Q: What does rev-vdW-DF2 give for H<sub>2</sub> on Ir(211) with 9.1 preadsorbed H atoms per nm² (cell cross-section 1.09 nm^2)?
A: The net Bader charge of the adsorbate is -0.01 e, the adsorption-induced work function change is -0.02 eV and the highest harmonic vibrational frequency of the adsorbate is 4251 cm^-1.